First-principles data

DD-PBE0 on HSE06 geometries run on α-Al2O3 (space group R-3c, #167), Tc dopant on an Al site, charge +1, spin 3/2, about C3 symmetry, nucleus: Al with 6 O at 1.85 to 1.97 Å, 3.3 Å from the atom with the most spin, mean of 3 alike (remark: the isotropic part lacks core polarization) finished: ²⁷Al Fermi contact coupling A_iso = 4.12 MHz, b(²⁷Al) = (A_∥ − A_iso)/2 = 0.77 MHz
r2SCAN on HSE06 geometries run on w-AlN, Zr dopant on an Al site adjacent to a C dopant on a N site, charge +1, spin 1/2, about C3v symmetry, nucleus: Al with 4 N at 1.88 to 1.96 Å, 7.04 Å from the atom with the most spin (remark: the isotropic part lacks core polarization) finished: ²⁷Al Fermi contact coupling A_iso = 1.06 MHz, b(²⁷Al) = (A_∥ − A_iso)/2 = 0.45 MHz